* amorphous indium-gallium oxide (1:1 In:Ga), H atom (neighbours Ga at 1.63 Å (which has 2 O), In at 2.14 Å (5 O), In at 2.43 Å (5 O); nearest O at 2.57 and 2.63 Å) at an O vacancy holding one H (charge 0; as H on metal; the missing O was bonded to 3 In and 1 Ga; nearest metals Ga at 1.7 Å, In at 2.2 Å, In at 2.7 Å, In at 2.8 Å and Ga at 3.5 Å): r²SCAN (remark: a learned potential made the glass; this form is never the stable one in HSE06) site-projected s spin magnetisation (PAW sphere) 0.034 electrons
* a-In–Ga–Zn–O with cation ratio In:Ga:Zn = 1:1:4, O atom (neighbours Ga at 1.83 Å (which has 4 O), Zn at 1.99 Å (4 O), In at 2.08 Å (3 O); 3.24 Å from the defect) at an O vacancy holding one H (charge 0; as H on metal; the missing O was bonded to 1 Ga and 2 Zn; nearest metals Ga at 1.9 Å, Zn at 2.0 Å, Zn at 2.3 Å, In at 2.8 Å and Zn at 3.5 Å): LAK on r²SCAN geometries (remark: a learned potential made the glass; it may ionize in a larger cell; this form is never the stable one in HSE06) site-projected s spin magnetisation (PAW sphere) 0.008 electrons, p-electron spin moment of the atom within its PAW sphere 0.064 electrons
* non-crystalline Ga₂O₃, Ga atom (neighbours O at 1.82, 1.86, 1.86 and 1.87 Å; nearest metal Ga at 3.11 Å; 4.95 Å from the defect) at an O vacancy with one H 2.1 Å away (charge 0; as H on metal; the missing O was bonded to 3 Ga; the metals nearest to the vacant site are Ga at 1.1 Å, Ga at 1.8 Å, Ga at 3.0 Å, Ga at 3.5 Å and Ga at 3.7 Å): HSE06 on r²SCAN geometries (remark: a learned potential made the glass; this form is never the stable one in HSE06) site-projected s spin magnetisation (PAW sphere) 0.001 electrons, p-electron spin moment of the atom within its PAW sphere 0.001 electrons, d-orbital spin population in the atom's PAW sphere 0.000 electrons
* amorphous Ga-Zn oxide (Ga:Zn = 2:1), O atom (neighbours Ga at 1.80 Å (which has 3 O), Ga at 1.84 Å (4 O), Zn at 2.00 Å (4 O); 2.81 Å from the defect) at an O vacancy (charge +1; the missing O was bonded to 2 Ga and 1 Zn; nearest metals Ga at 1.7 Å, Ga at 1.7 Å, Zn at 2.1 Å, Zn at 3.6 Å and Zn at 3.8 Å): HSE06 on r²SCAN geometries (remark: a learned potential made the glass; this form is never the stable one in HSE06) site-projected s spin magnetisation (PAW sphere) 0.004 electrons, p-electron spin moment of the atom within its PAW sphere 0.044 electrons
* amorphous In-Ga-Zn oxide (In:Ga:Zn = 3:1:1), In atom (neighbours O at 2.10, 2.10, 2.12, 2.22 and 2.26 Å; nearest metal Zn at 3.04 Å; 5.07 Å from the defect) at an O vacancy with one H 2.9 Å away (charge 0; as H on metal; the missing O was bonded to 2 In, 1 Ga and 1 Zn; the metals nearest to the vacant site are Ga at 1.6 Å, In at 2.2 Å, In at 2.3 Å, Zn at 2.4 Å and Ga at 3.2 Å): HSE06 on r²SCAN geometries (remark: a learned potential made the glass; the structure isn't a minimum in HSE06; it may ionize in a larger cell; this form is never the stable one in HSE06) site-projected s spin magnetisation (PAW sphere) 0.002 electrons, p-electron spin moment of the atom within its PAW sphere 0.000 electrons, d-orbital spin population in the atom's PAW sphere 0.000 electrons
* a-In–Ga–Zn–O with cation ratio In:Ga:Zn = 1:4:1, O atom (neighbours Ga at 1.83 Å (which has 4 O), Ga at 1.84 Å (3 O), In at 2.15 Å (5 O); 2.96 Å from the defect) at an O vacancy holding one H (charge 0; as H on metal; the missing O was bonded to 1 In and 2 Ga; nearest metals Ga at 1.7 Å, Ga at 1.9 Å, In at 2.4 Å, Ga at 3.4 Å and Zn at 3.5 Å): LAK on r²SCAN geometries (remark: a learned potential made the glass; it may ionize in a larger cell; this form is never the stable one in HSE06) site-projected s spin magnetisation (PAW sphere) 0.007 electrons, p-electron spin moment of the atom within its PAW sphere 0.045 electrons
* amorphous indium-gallium oxide (3:1 In:Ga), O atom (neighbours Ga at 1.83 Å (which has 3 O), In at 2.13 Å (5 O), In at 2.13 Å (6 O); 2.98 Å from the defect) at an O vacancy with one H 3.9 Å away (charge 0; as H on metal; the missing O was bonded to 1 In and 2 Ga; the metals nearest to the vacant site are Ga at 1.4 Å, In at 2.2 Å, In at 2.5 Å, In at 2.6 Å and In at 3.6 Å): r²SCAN (remark: a learned potential made the glass; this form is never the stable one in HSE06) site-projected s spin magnetisation (PAW sphere) 0.004 electrons, p-electron spin moment of the atom within its PAW sphere 0.057 electrons
* amorphous InGaZnO4 of low density (4.75 g/cm³), O atom (neighbours Ga at 1.86 Å (which has 4 O), Zn at 2.06 Å (3 O), Zn at 2.09 Å (4 O), In at 2.20 Å (4 O); 6.91 Å from the defect) at an O vacancy (charge +1; the missing O was bonded to 1 In, 1 Ga and 2 Zn; nearest metals Ga at 2.0 Å, In at 2.1 Å, Zn at 2.7 Å, Zn at 2.8 Å and In at 3.3 Å): LAK on r²SCAN geometries (remark: a learned potential made the glass; this form is never the stable one in HSE06) site-projected s spin magnetisation (PAW sphere) 0.008 electrons, p-electron spin moment of the atom within its PAW sphere 0.052 electrons
* a-In–Ga–Zn–O with cation ratio In:Ga:Zn = 3:2:1, Ga atom (neighbours O at 1.82, 1.86, 1.88 and 1.93 Å; nearest metal In at 3.10 Å; 3.34 Å from the defect) at an O vacancy holding one H (charge 0; as H on metal; the missing O was bonded to 4 In; nearest metals In at 2.1 Å, In at 2.1 Å, In at 2.1 Å, In at 2.6 Å and In at 2.9 Å): HSE06 on r²SCAN geometries (remark: a learned potential made the glass; it may ionize in a larger cell; this form is never the stable one in HSE06) site-projected s spin magnetisation (PAW sphere) 0.001 electrons, p-electron spin moment of the atom within its PAW sphere 0.000 electrons, d-orbital spin population in the atom's PAW sphere 0.001 electrons
* amorphous indium-zinc oxide (2:1 In:Zn), H atom (neighbours Zn at 1.72 Å (which has 3 O), In at 1.87 Å (3 O); nearest O at 2.65 and 2.77 Å) at an O vacancy with one H 3.3 Å away (charge 0; as H on metal; the missing O was bonded to 1 In and 2 Zn; the metals nearest to the vacant site are In at 2.0 Å, In at 2.0 Å, In at 2.6 Å, In at 2.7 Å and In at 3.8 Å): HSE06 on r²SCAN geometries (remark: a learned potential made the glass; it may ionize in a larger cell; this form is never the stable one in HSE06) site-projected s spin magnetisation (PAW sphere) 0.029 electrons
* amorphous In-Ga-Zn oxide (In:Ga:Zn = 1:3:6), Ga atom (neighbours O at 1.81, 1.83, 1.86 and 1.94 Å; nearest metal Zn at 3.17 Å; 5.26 Å from the defect) at an O vacancy holding one H (charge 0; as H on metal; the missing O was bonded to 1 Ga and 3 Zn; nearest metals Zn at 1.8 Å, Zn at 2.0 Å, Ga at 2.2 Å, Zn at 2.5 Å and Zn at 3.2 Å): LAK on r²SCAN geometries (remark: a learned potential made the glass; this form is never the stable one in HSE06) site-projected s spin magnetisation (PAW sphere) 0.008 electrons, p-electron spin moment of the atom within its PAW sphere 0.010 electrons, d-orbital spin population in the atom's PAW sphere 0.003 electrons
* amorphous In-Ga-Zn oxide (In:Ga:Zn = 1:1:2), Zn atom (neighbours O at 1.87, 1.90 and 1.96 Å; nearest metal In at 2.80 Å; 2.21 Å from the defect) at an O vacancy with one H 3.1 Å away (charge 0; as H on metal; the missing O was bonded to 2 Ga and 1 Zn; the metals nearest to the vacant site are In at 1.9 Å, Zn at 2.2 Å, Ga at 2.7 Å, In at 3.0 Å and Ga at 3.1 Å): LAK on r²SCAN geometries (remark: a learned potential made the glass; it may ionize in a larger cell; this form is never the stable one in HSE06) site-projected s spin magnetisation (PAW sphere) 0.011 electrons, p-electron spin moment of the atom within its PAW sphere 0.017 electrons, d-orbital spin population in the atom's PAW sphere 0.013 electrons
* a-In–Ga–Zn–O with cation ratio In:Ga:Zn = 1:2:1, Ga atom (neighbours O at 1.83, 1.84 and 1.89 Å; H at 1.63 Å; nearest metal In at 2.94 Å; 1.63 Å from the defect) at an O vacancy holding one H (charge 0; as H on metal; the missing O was bonded to 2 In and 1 Ga; nearest metals Ga at 2.0 Å, In at 2.1 Å, In at 2.2 Å, In at 3.2 Å and Zn at 3.3 Å): LAK on r²SCAN geometries (remark: a learned potential made the glass; it may ionize in a larger cell; this form is never the stable one in HSE06) site-projected s spin magnetisation (PAW sphere) 0.022 electrons, p-electron spin moment of the atom within its PAW sphere 0.031 electrons, d-orbital spin population in the atom's PAW sphere 0.004 electrons
* amorphous In-Ga-Zn oxide (In:Ga:Zn = 2:3:1), In atom (neighbours O at 2.08, 2.09, 2.10 and 2.18 Å; nearest metal Ga at 2.96 Å; 1.67 Å from the defect) with the most spin in its sphere at an O vacancy with one H 4.0 Å away (charge 0; as H on metal; the missing O was bonded to 2 In and 2 Ga; the metals nearest to the vacant site are In at 1.7 Å, Zn at 1.8 Å, Ga at 2.2 Å, Ga at 3.2 Å and Ga at 3.6 Å): HSE06 on r²SCAN geometries (remark: a learned potential made the glass; it may ionize in a larger cell; this form is never the stable one in HSE06) site-projected s spin magnetisation (PAW sphere) 0.066 electrons, p-electron spin moment of the atom within its PAW sphere 0.061 electrons, d-orbital spin population in the atom's PAW sphere 0.020 electrons
* amorphous indium-zinc oxide (5:1 In:Zn), In atom (neighbours O at 2.04, 2.11, 2.15, 2.19 and 2.55 Å; nearest metal In at 3.21 Å; 2.26 Å from the defect) at an O vacancy with one H 2.6 Å away (charge 0; as H on metal; the missing O was bonded to 3 In; the metals nearest to the vacant site are In at 2.0 Å, In at 2.1 Å, In at 2.3 Å, Zn at 3.3 Å and Zn at 3.3 Å): r²SCAN (remark: a learned potential made the glass; it may ionize in a larger cell; this form is never the stable one in HSE06) site-projected s spin magnetisation (PAW sphere) 0.013 electrons, p-electron spin moment of the atom within its PAW sphere 0.004 electrons, d-orbital spin population in the atom's PAW sphere 0.004 electrons
* amorphous gallium-zinc oxide (1:2 Ga:Zn), O atom (neighbours Ga at 1.95 Å (which has 3 O), Zn at 1.97 Å (4 O), Zn at 1.99 Å (4 O), Zn at 2.03 Å (3 O); 2.3 Å from the defect) at an O vacancy with one H 2.1 Å away (charge 0; as H on metal; the missing O was bonded to 1 Ga and 3 Zn; the metals nearest to the vacant site are Ga at 1.7 Å, Zn at 2.1 Å, Zn at 2.4 Å, Zn at 2.4 Å and Zn at 3.3 Å): HSE06 on r²SCAN geometries (remark: a learned potential made the glass; it may ionize in a larger cell; this form is never the stable one in HSE06) site-projected s spin magnetisation (PAW sphere) 0.012 electrons, p-electron spin moment of the atom within its PAW sphere 0.046 electrons